First-principles data

Formula, Theory, Remark, "σ of the occupied KS defect level over sites, charge 0 [eV]"
low-density amorphous InGaZnO4 (5.53 g/cm³) with an O vacancy, HISS, "a learned potential made the glass; leaves out levels buried in the valence band; some of its traps are shallow in r2SCAN, and may ionise in a larger cell", 0.44